Calculated properties

According to LAK with a full core hole on r2SCAN geometries, an O atom (neighbours Ga at 1.85 Å (which has 4 O), In at 2.15 Å (6 O), In at 2.37 Å (4 O), In at 2.44 Å (4 O); 3.06 Å from the defect) at an O vacancy (charge 0; the missing O was bonded to 2 In and 1 Zn; nearest metals In at 1.7 Å, In at 2.0 Å, Zn at 2.6 Å, Ga at 3.4 Å and Ga at 3.7 Å) in non-crystalline InGaZnO4 (remark: such values missed their lab check; a learned potential made the glass) has a shift of the onset of the O K-edge absorption (relative to the same atom without the defect) of -0.68 eV and a shift of the centroid of the O K-edge absorption (relative to the same atom without the defect) of 0.01 eV.